* ZrOSe in No. 62: r2SCAN+rVV10 magnetic moment 0.00 μB per atom
* V3O4 in I41/amd: r2SCAN+U calculated E_gap 0.61 eV